First-principles data

Compound & System & Method & Remark & Result \\
\hline
bare W(110) & reaction HfCp(NMe2)3 → C11H22HfN3* + H* (by C-H scission; HfCp(NMe2)3 = (cyclopentadienyl)tris(dimethylamido)hafnium) at a full inhibitor layer of ethanethiol (bound by EtSH → C2H5S* + ½ H2; 6.1 per nm²), 1.48 nm² cell, gas at 10 Pa & transition-state theory on rev-vdW-DF2//r2SCAN+rVV10 & not checked against measurements; a product has no bond to the surface, and might desorb; an unconfirmed saddle; with estimated vibrations & log10 of the backward rate constant (s⁻¹) at 250 °C -4.8 \\
monoclinic HfO$_{2}$ with a (-121) twin boundary & - & r2SCAN meta-GGA & not checked against measurements & E$_{GB}$ 1.591 J/m^2; boundary excess volume V$_{xs}$ per unit area 0.54 angstrom \\
α-cristobalite SiO2(101) with 4.9 single silanols per nm² & etch step (*O)3SiF + MeOH(g) → (*O)2SiF(OCH3) + *OH (MeOH breaking the Si-O back bond), 1.63 nm² cell & rev-vdW-DF2//r2SCAN+rVV10 & not checked against measurements & adsorption energy of the pre-reaction complex (negative if exothermic) -0.72 eV; product energy relative to the separated reactants 0.47 eV; ΔE$_{r}$ for the best of the sites examined (separated reactants to product) -0.19 eV \\
a-InGaZnO$_{4}$ with OH coverage of 6.9 nm⁻² & C atom (bonded to 2 H, C and Al; one of 3 alike) of intact adsorbed AlEt3, coverage 0.86 per nm² & PBEsol ΔSCF on r2SCAN+rVV10 geometries & not checked against measurements; one small patch, and a learned potential made the glass; the surface is metastable, as it has a lower form; at best metastable, as a reacted form is lower & C 1s CLS (ref. C bonded to 2 H, C and Al in AlEt3 gas) -1.59 eV \\
Ga vacancy near the interface of Al2O3 on GaN(0001) & 6.1 Å into the GaN from interface 1, the Ga face, (0001), of GaN against Al2O3, at a site bonded to 4 N & HSE06 hybrid DFT & one site in one model; the defect moves or rebonds away from this site; not converged with the cell's size; this method missed its lab check & defect transition level (+4/+3) above E$_{V}$ of GaN 0.27 eV; energy from the +4/+3 defect transition level up to the GaN CBM 2.94 eV; +4/+3 trap level above the valence band edge of amorphous Al$_{2}$O$_{3}$ 0.64 eV; (+4/+3) charge transition level below the CBM of amorphous Al$_{2}$O$_{3}$ 4.80 eV; defect transition level (+3/+2) above E$_{V}$ of GaN 1.00 eV; energy from the +3/+2 defect transition level up to the GaN CBM 2.21 eV \\
a free-standing (011) film of 7 cation layers cut from polar orthorhombic (Pca21) Hf0.5Zr0.5O2 & polar axis c, Hf and Zr in alternate planes, bare & one-shot HSE06 on r2SCAN+rVV10 orbitals and geometries & not checked against measurements; it may have no barrier to the lower form; only metastable; the k-mesh can miss a band edge & bulk-referenced electron affinity (positive polarization face) 0.42 eV; electron affinity (EA) based on the bulk conduction band edge, on the face with negative polarisation charge 2.25 eV \\
F dopant at the O site of amorphous In-Ga-O with cation ratio In:Ga = 1:5 & at an O site originally bonded to Ga at 1.87 Å, Ga at 1.94 Å, In at 2.16 Å, Fermi level at the conduction band minimum, against ½F2 and ½O2 & HSE06 hybrid DFT & a learned potential made the glass; not checked against measurements; one site in one model & energy of formation for charge state +1 -0.06 eV; energy of formation for charge state -1 -0.33 eV \\
gaseous Mo(MeCp)(CO) & name: carbonyl(methylcyclopentadienyl)molybdenum & r2SCAN-D4//ωB97X-D3(BJ) & a ground state's spin is unsure & vertical IP 6.46 eV; adiabatic ionization energy 6.28 eV \\